Computed values

Q: What does transition-state theory on RPBE//r2SCAN+rVV10 give for the reaction O-GaMe2* + NH3 → O-GaMe(NH2)* + CH4 (co-reactant's ligand exchange; following O-H* + GaMe3 → O-GaMe2* + CH4; the grafted Ga is bonded to one O and one OH of the surface) on α-cristobalite SiO2(101) with single silanols (one OH per surface Si) at 4.9 per nm² (1.63 nm² surface cell) (remark: r2SCAN+rVV10 missed its lab check on barriers)?
A: The log10 of the rate constant of crossing the barrier in s⁻¹ (from the adsorbed state, 400 °C) is 1.4.

Q: What does r2SCAN+rVV10 give for a Ga atom (in CH3Ga; bonded to C, and to 2 Ru of the surface) of reacted GaMe3 (split into CH3Ga (on Ru), CH3 (on Ru) and CH3 (on Al and Ru)) on clean RuAl(110) (coverage = 1.00/nm2) (remark: other products may be lower)?
A: The bond length Ga-C is 1.95 Å, the shortest bond length Ga-Ru (to the surface) is 2.42 Å, the longest bond length Ga-Ru (to the surface) is 2.47 Å and the height above the adsorbate-free surface's top heavy atom is 2.0 Å.

Task: estimate the HSE06 on r2SCAN geometries result for a Zn atom (bonded to 4 O; 2.53 Å from the defect) at interstitial H (charge -1; as a hydroxyl; nearest metals In at 2.5 Å, Zn at 2.5 Å, In at 2.6 Å, In at 2.6 Å and Zn at 2.7 Å) in amorphous indium gallium zinc oxide with an atomic ratio of In:Ga:Zn = 2:1:1 (remark: such values missed their lab check; a learned potential made the glass; metals trap two of the electrons, and in HSE06 such forms are almost never as stable as charge +1).
Answer: quadrupole coupling C_Q of ⁶⁷Zn 22.5 MHz

Task: estimate the ωB97X-D3(BJ) result for gaseous Co(O)H2⁻ (triplet, anion of: dihydridooxocobalt) (remark: a ground state's spin is unsure).
Answer: Co-O distance 1.617 Å, shortest Co-H distance (center to ligand) 1.482 Å, longest Co-H distance (center to ligand) 1.634 Å, H-Co-H angle 102 degrees, smallest H-Co-O angle 103 degrees and largest H-Co-O angle 154 degrees

Task: estimate the r2SCAN + harmonic transition-state theory result for N_i diffusion in Zr [P63/mmc, hexagonal] (along the fastest axis, almost isotropic, N2 pressure of 1 bar, dilute-solution approximation, compound formation neglected) (remark: this method missed its lab check on diffusivities; beyond the dilute limit, so only a formal value).
Answer: log10 of the permeability in atoms/(m s) (100 °C) 41.2, log10 of the permeability in atoms/(m s) (400 °C) 31.0 and log10 of the permeability in atoms/(m s) (800 °C) 26.3

Task: estimate the RPBE result for 4-atom Cu nanocluster on adsorbate-free beta-Mo2N(001) (prior to any reaction with the substrate) (remark: the same calculation in r2SCAN+rVV10 missed its lab check; the heaped form may be barely stable, or a saddle).
Answer: energy of the heaped or upright form less the flat-lying form 1.36 eV

Q: What does DD-PBE0 on HSE06 geometries give for a pair made of O-site N and O-site F (N_O–F_O) in m-HfO2 (charge +1, spin 1/2, on the O site with 3 Hf at a mean 2.08 Å and the O site with 3 Hf at a mean 2.08 Å, about C1 symmetry, nucleus: N with 3 Hf at 2.10 to 2.18 Å, part of the defect and with the most spin) (remark: this charge is never the stable one)?
A: The isotropic ¹⁴N hyperfine coupling a is 15.8 MHz, the axial ¹⁴N hyperfine coupling b (A∥ = a + 2b) is 36.0 MHz, the quadrupole coupling eQVzz/h of ¹⁴N is 6.65 MHz and the net spin on the atom (in its Voronoi cell) is 0.842 electrons.

Task: estimate the rev-vdW-DF2 result for NH3 adsorbed on Rh(111) precovered with 3.0 CH2CHCH2 per nm² (1.01 nm² cell) (remark: this method missed its lab check on clean surfaces).
Answer: adsorption energy (negative if bound) -0.77 eV and change in adsorption energy from the clean surface (positive if weaker) 0.37 eV

Q: What does HSE06 on r2SCAN geometries give for a Ga atom (bonded to 4 O; 3.90 Å from the defect) at interstitial H (charge +1; as a hydroxyl; nearest metals Ga at 2.4 Å, Zn at 2.6 Å, Zn at 2.7 Å, Zn at 2.8 Å and Ga at 3.2 Å) in amorphous indium gallium zinc oxide with an atomic ratio of In:Ga:Zn = 1:3:6 (remark: such values missed their lab check; a learned potential made the glass; the sign means little, as η is near 1)?
A: The quadrupole coupling C_Q of ⁷¹Ga is 9.5 MHz.

Q: What does HSE06 on r2SCAN geometries give for an O atom (bonded to 1 In, 1 Ga and 1 Zn at 1.82 to 2.16 Å) in amorphous indium gallium zinc oxide with an atomic ratio of In:Ga:Zn = 1:3:2 (pristine structure from quench run 3) (remark: such values missed their lab check; a learned potential made the glass)?
A: The quadrupole coupling C_Q of ¹⁷O is 5.00 MHz.

Q: What does B3LYP-D4/C-PCM give for the aqueous cleavage of the Si-O bond of Si(OSiH3)(OH)2-OSiH3 (a cluster model of SiO2) by water (helped by HF) (3 further explicit waters, etchant at 1 mol/L, associative path) (remark: this method missed its lab check)?
A: The Gibbs energy rise at 25 °C (between the two points that set ωB97M-V's barrier) is 95.0 kJ/mol.

Q: What does r²SCAN give for an O atom (bonded to 3 In and 1 Zn; 3.49 Å from the defect) (the lower in coupling of 2 such) at an O vacancy (charge 0; the missing O was bonded to 1 In and 3 Zn; nearest metals Zn at 1.5 Å, Zn at 1.7 Å, Zn at 1.7 Å, Zn at 2.7 Å and In at 3.0 Å) in amorphous In-Zn mixed oxide with a molar In-to-Zn ratio of 1:1 (remark: such values missed their lab check; a learned potential made the glass; it may ionize in a larger cell; includes a lasting rearrangement of the glass)?
A: The quadrupole coupling C_Q of ¹⁷O is -2.08 MHz and the field-gradient asymmetry η is 0.44.